Computed values

## GeSiAs2Cl2 in C2, (001) plane strained biaxially by +1.5%
HSE06@PBE results
calculated smallest direct gap: 1.784 eV

## moschelite (mercurous iodide) in I4/mmm, -0.75% [100] uniaxial strain
HSE06@PBE results
calculated smallest direct gap: 2.599 eV

## LaNaOS in P4/nmm
GW (G₀W₀@PBE) results
calculated smallest direct gap: 4.549 eV

## Ba2ZrTiO6 in P4/mmm, (001) plane strained biaxially by -2.25%
DFT (PBE) results
calculated smallest direct gap: 2.311 eV